Compound	Symmetry	Case	Functional	tin donor binding energy below the conduction band edge with the HSE06 hybrid functional [eV]	Defect acceptor charge transition level (CTL) relative to EV from the HSE06 hybrid functional [eV]	Ionisation energy of the defect's deepest level with respect to the nearer band edge (HSE06) [eV]
Sc2BiLaO6	Pmc2_1	Sn replacing Sc	the study of a defect in HSE06 (with r2SCAN's lattice and size correction)	1.03	3.45	1.03
InSbO3	Pnma	Sn replacing In	the study of a defect in HSE06 (in r2SCAN's lattice)	0.49	2.86	0.49